DFT results

* reaction ReOF3(g) + e⁻ → ReOF2⁺(g) + F(g) + 2e⁻: B2GP-PLYP-D3(BJ)//ωB97X-D3(BJ) (remark: not checked against measurements; a ground state's spin is unsure) thermochemical threshold energy at 0 K 13.75 eV
* MoS2 (6 layers, stacked AbA BcB CaC AbA BcB CaC), stacking listed bottom to top, anions in uppercase: rev-vdW-DF2 with spin-orbit coupling (remark: not checked against measurements) share of the valence band maximum on layer 6 from the bottom 18 %, conduction band minimum relative to the vacuum above (at 0.56 of the way from Γ to K) -4.818 eV, share of the conduction band minimum on layer 1 from the bottom 30 %, share of the conduction band minimum on layer 2 from the bottom 40 %, share of the conduction band minimum on layer 3 from the bottom 22 %, share of the conduction band minimum on layer 4 from the bottom 7 %